{"formula": "LiFe2GaRh2O8", "sg": "P212121", "case": "(100) surface", "xc": "r2SCAN+U", "surface energy per unit area [J/m²]": 1.6}
{"formula": "Zr5Pt2Au3In3Sn2", "sg": "Imm2", "case": "(150) surface", "xc": "r²SCAN", "remark": "may be polar", "surface energy per unit area [J/m²]": 1.8}